Calculated properties

Q: What does LAK on r2SCAN geometries give for an O atom (bonded to 3 Ga; 2.72 Å from the defect) at an O vacancy (charge 0; the missing O was bonded to 2 Ga and 1 Zn; nearest metals Zn at 1.6 Å, Ga at 1.7 Å, Ga at 1.7 Å, Ga at 3.2 Å and Ga at 3.7 Å) in Ga-Zn-O in the amorphous phase (Ga:Zn at. ratio 5:1) (remark: such values missed their lab check; a learned potential made the glass)?
A: The ¹⁷O quadrupole coupling constant (C_Q) is 6.60 MHz.

Q: What does DD-PBE0 on HSE06 geometries give for the germanium–magnesium complex (Ge(Ga)–Mg(Ga)) in beta-Ga2O3 [C2/m] (charge +1, spin 1/2, on the Ga site with 4 O at a mean 1.84 Å and the Ga site with 6 O at a mean 2.00 Å, about C1 symmetry, nucleus: Ga with 4 O at 1.82 to 1.91 Å, 3.25 Å from the atom with the most spin) (remark: the sign means little, as η is near 1)?
A: The ⁶⁹Ga nuclear quadrupole coupling eQV_zz/h is 25.7 MHz.

Q: What does binary-encounter-Bethe (BEB) theory on G0W0 levels//ωB97X-D3(BJ) give for gaseous RuHF3 (name: trifluorohydridoruthenium) (remark: not checked against measurements; a ground state's spin is unsure)?
A: The total ionisation cross section σ_ion for 100 eV electrons is 9.03 Å², the total ionisation cross section σ_ion for 200 eV electrons is 8.11 Å², the total ionisation cross section σ_ion for 500 eV electrons is 5.28 Å² and the total ionisation cross section σ_ion for 1000 eV electrons is 3.34 Å².

Q: What does RPBE//rev-vdW-DF2 give for NH3* + Cl* → NH2* + HCl* on RuAl(110) (Al/Ru termination) (remark: not checked against measurements)?
A: The reaction energy at infinite separation of the adsorbed species is 1.41 eV.

Task: estimate the PBEsol on HSE06 geometries result for Sc on Al's site next to interstitial N in wurtzite AlN [P63mc] (charge 0, spin 1/2, about Cs symmetry, nucleus: Al with 5 N at 1.88 to 2.03 Å, 2.01 Å from the atom with the most spin).
Answer: quadrupole coupling constant CQ(²⁷Al) 11.5 MHz and Voronoi spin population of the atom 0.025 electrons

Q: What does PBEsol give for vacancy-compensated Y-doped Pca2₁ HfO2, Y on 6.25% of cation sites and vacancies on 1.56% of O sites ((001) epitaxial film, biaxial strain of +1%, alloy modelled by one Hf30Y2O63 SQS, spatially uniform switching where the spacer layers turn polar and the polar layers turn into spacers) (remark: not checked against measurements)?
A: The energy barrier to polarisation reversal, ΔEb is 33.0 meV per formula unit, the energy difference between the reversed and initial states at fixed dopant positions is 13.7 meV per formula unit and the c-axis spontaneous polarization, half the polarization change on switching is 46.1 μC/cm².

Q: What does transition-state theory with Eckart tunneling on PBE0-D3(BJ)//ωB97X-D3(BJ) give for the gas-phase reaction MoCp2 + SiH(OSiH3)3 → MoH(Si(OSiH3)3)Cp2 (second reactant: a molecular model of a hydride; surface modeled: silica) (remark: not checked against measurements; spin-contaminated; needs a change of spin, so may be far slower; another path, which needs no crossing of spins, may set the rate)?
A: The base-10 logarithm of the bimolecular rate constant in cm³ molecule⁻¹ s⁻¹ for the singlet path at 100 °C in the high-pressure limit is -17.1, the base-10 logarithm of the bimolecular rate constant in cm³ molecule⁻¹ s⁻¹ for the singlet path at 200 °C in the high-pressure limit is -16.7, the base-10 logarithm of the bimolecular rate constant in cm³ molecule⁻¹ s⁻¹ for the singlet path at 300 °C in the high-pressure limit is -16.5 and the base-10 logarithm of the bimolecular rate constant in cm³ molecule⁻¹ s⁻¹ for the singlet path at 400 °C in the high-pressure limit is -16.3.

Task: estimate the r2SCAN+rVV10 result for a freestanding (112)-oriented tetragonal HfO2 (P42/nmc) thin film with a thickness of 8 cation layers (hkl in the 3.6 × 3.6 × 5.2 Å cell setting, 1 NH3/36 Å² adsorbed on each face) (remark: the same calculation in HSE06 missed its lab check; it may have no barrier to the lower form; sensitive to the arrangement of H; only metastable; the k-mesh can miss a band edge).
Answer: bulk-referenced IP of the surface with the higher vacuum energy 7.47 eV and bulk-based ionization potential (IP) of the surface with lower E_vac 7.39 eV

Task: estimate the HSE06-D3(BJ)//r2SCAN+rVV10 result for the etch step (*O)Si(OH)3 + H2O(g) → *OH + Si(OH)4(g) (H2O breaking the last Si-O back bond; once the site has reacted with 2 H2O) on amorphous Si2N2O surface with 1.7 NH2/nm², 3.4 OH/nm² and 3.4 NH/nm² (at the Si atom initially coordinated to four O atoms at 1.62, 1.63, 1.63 and 1.68 Å, breaking the 1.68 Å bond, 1.18 nm² supercell) (remark: r2SCAN+rVV10 missed its lab check on barriers; a higher saddle may lie on the way; its edge-sharing tetrahedra may be unusually reactive; one patch of a glass that a learned potential made; one site of one small amorphous model; the surface is metastable, as it has a lower form).
Answer: energy barrier from the adsorbed reactants to the transition state 1.40 eV and saddle-point energy relative to the separated-reactant asymptote 0.76 eV

Q: What does r2SCAN+rVV10 give for vacancy-compensated Ga-doped Pca2₁ ZrO2, Ga on 6.25% of cation sites and vacancies on 1.56% of O sites ((001)-oriented film at +1% epitaxial strain, biaxial, one Zr30Ga2O63 special quasirandom structure, uniform switching through the Pbcm phase, oxygen ions passing through the cation planes) (remark: this method missed its lab check; real films switch at far lower fields)?
A: The intrinsic coercive field from max. dE/dP along the path, forward switching is 15.3 MV/cm and the homogeneous-switching coercive field from the path's steepest slope, backward is 13.2 MV/cm.

Task: estimate the PBEsol result for polar orthorhombic ZrO2 with Ti substituting for 12.5% of the cations ((001) epitaxial film, biaxial strain of -2%, alloy modelled by one Zr28Ti4O64 SQS, spatially uniform switching where the spacer layers turn polar and the polar layers turn into spacers) (remark: not checked against measurements).
Answer: energy barrier to polarisation reversal, ΔEb 46.7 meV per formula unit, energy difference between the reversed and initial states at fixed dopant positions 0.4 meV per formula unit and c-axis spontaneous polarization, half the polarization change on switching 63.0 μC/cm²

Task: estimate the DD-PBE0 on HSE06 geometries result for platinum at an interstitial site in GaAs (charge +1, spin 1/2, about C1 symmetry, nucleus: Pt with 3 As at 2.36 to 2.62 Å and 3 Ga at 2.43 to 2.73 Å, part of the defect, 2.36 Å from the atom with the most spin) (remark: transition-metal guests' couplings missed their lab check; much of the isotropic part may be the PAW potential's error; the orbital term is left out, and may be large).
Answer: A_iso(¹⁹⁵Pt) -357 MHz

Q: What does RPBE give for a single Sn adatom on clean ZrN(100) (remark: the same calculation in r2SCAN+rVV10 missed its lab check on barriers; the program warned about an electronic state)?
A: The ΔE_hop, easy direction is 1.177 eV.

Q: What does PBEsol + defect scattering theory give for the chlorine–vacancy complex (Cl(i)–V(Si)) in CaSi2 [R-3m] (Si vacancy at Wyckoff 6c, nearest Si neighbor at 2.38 Å) (remark: not checked against measurements)?
A: The direction-averaged residual resistivity per atomic percent in the dilute limit is 82.7 μΩ cm per at.%.

Task: estimate the r²SCAN result for an O atom (bonded to 1 In, 1 Ga and 1 Zn; 3.12 Å from the defect) at interstitial H (charge -1; as H on metal; nearest metals Zn at 1.6 Å, Zn at 1.7 Å, Ga at 3.0 Å, Ga at 3.1 Å and Zn at 3.6 Å) in amorphous In-Ga-Zn oxide (In:Ga:Zn = 1:1:4) (remark: not checked against measurements; a learned potential made the glass; usually not the lowest form at this charge; without the cell's charged background, about 0.2 eV higher per unit of positive charge; with the core hole its sign may differ).
Answer: initial-state ΔBE(O 1s) vs. the O mean in the defect-free film 0.05 eV and O 1s BE shift (initial state only, same atom, defective minus pristine) 0.27 eV

Task: estimate the PBEsol ΔSCF on r2SCAN+rVV10 geometries result for a Cl atom (bonded to Al, and to Al of the surface; Cl-Al 2.61 Å, Cl-surface Al 2.18 Å) of intact adsorbed AlCl3 on bare a-Al2O3 (at a coverage of 0.90/nm²) (remark: its lab check passed, but had no case like this; one small patch, and a learned potential made the glass; partly dissociated, with a bond stretched by over 18%; a bond of the surface opens).
Answer: EB(Cl 2p3/2) (adsorbate-free surface E_vac = 0, calibrated to one experimental line) 205.47 eV

Task: estimate the PBEsol ΔSCF on r2SCAN+rVV10 geometries result for an F atom (in F5W; bonded to W) of the adsorbed product of the step O-H* + WF6 → O-WF5* + HF on hydroxylated rutile SnO2(110) with 4.7 terminal and 4.7 bridging OH per nm² (at a coverage of 0.78/nm²) (remark: its lab check passed, but had no case like this; the product may have lower forms; less sure, as electrons probably drifted into a level that the hole pulls down).
Answer: EB(F 1s) (adsorbate-free surface E_vac = 0, calibrated to one experimental line) 690.16 eV

Task: estimate the LAK on r2SCAN geometries result for an O atom (bonded to 4 In; to 3 In without the defect; 2.48 Å from the defect) at interstitial H (charge -1; as H on metal; nearest metals In at 1.8 Å, In at 2.0 Å, In at 2.9 Å, In at 3.1 Å and In at 3.1 Å) in amorphous In2O3 (remark: such values missed their lab check; a learned potential made the glass; usually not the lowest form at this charge; includes a lasting rearrangement of the glass).
Answer: ¹⁷O quadrupole coupling constant (C_Q) -1.82 MHz

Q: What does PBEsol ΔSCF on r2SCAN+rVV10 geometries give for a Hf atom (bonded to 3 N and 5 C, and to O of the surface) of intact adsorbed HfCp(NMe2)3 on clean Cu2O(111) (at a coverage of 0.81/nm²) (remark: not checked against measurements; another termination may be more stable; the surface is metastable, as it has a lower form; partly dissociated, with a bond stretched by over 18%; less sure, as electrons probably drifted into a level that the hole pulls down; less sure for a transition metal in a compound)?
A: The core-level shift (CLS) of Hf 4f7/2 referenced to Hf with 3 N and 5 C bonded neighbors in the isolated HfCp(NMe2)3 molecule is 0.81 eV.

Q: What does ωB97M-V//ωB97X-D3(BJ) give for gaseous Cu(OH)(iPr-amd) (name: (N,N'-diisopropylacetamidinato)(hydroxo)copper) (remark: not checked against measurements; the double hybrid and the other functionals disagree)?
A: The electron affinity at the fixed neutral geometry is 0.95 eV and the electron affinity (adiabatic, anion rearranged) is 2.28 eV.

Q: What does LAK on r2SCAN geometries give for an O atom (bonded to 4 In; 3.78 Å from the defect) at interstitial H (charge -1; as a hydroxyl; nearest metals In at 2.6 Å, In at 2.6 Å, In at 2.8 Å, In at 2.9 Å and Zn at 2.9 Å) in amorphous In-Ga-Zn oxide (In:Ga:Zn = 10:1:1) (remark: such values missed their lab check; a learned potential made the glass; metals trap two of the electrons, and in HSE06 such forms are almost never as stable as charge +1; includes a lasting rearrangement of the glass)?
A: The ¹⁷O quadrupole coupling constant (C_Q) is -1.91 MHz.

Q: What does rev-vdW-DF2 give for the reaction Ir(MeCp)(cod)* → Ir(MeCp)* + cod* on Ir(111) precovered with 1.2 (MeCp) per nm² (1.61 nm² cell, cod: 1,5-cyclooctadiene) (remark: a lower path, on which other bonds change too, may exist; DFT didn't follow the whole path)?
A: The TS Ir···C distance (bond cleavage) is 2.28 Å, the transition-state imaginary-mode wavenumber with immobile slab atoms, sign dropped is 177 1/cm, the transition-state net Bader charge of the adsorbate is 0.30 e and the ΔZPE‡ (forward) is -0.18 eV.

Task: estimate the r²SCAN result for zinc incorporated on the tantalum sublattice in Ta2N [P-31m].
Answer: q_Bader(Zn) 0.31 e, local magnetic moment on Zn 0 μ_B, defect relaxation volume -0.5 Å³, minimum Zn-N distance 2.28 Å and minimum Zn-Ta distance 2.81 Å

Task: estimate the rev-vdW-DF2 result for the band of the wag of SiH2 bonded to two O (one mode per cell) at the reacting site after the step O-SiH2(NEt2)* + H2O → O-SiH2(OH)* + HNEt2 (earlier: SiH2(NEt2)2 binds at O-H and loses NEt2 as HNEt2) on amorphous InGaZnO4 with 6.9 OH/nm² (computational cell 1.2 nm² in area) (remark: such values missed their lab check in r2SCAN+rVV10; one small patch, and a learned potential made the glass; the product may have lower forms).
Answer: ν̃_harm 905 1/cm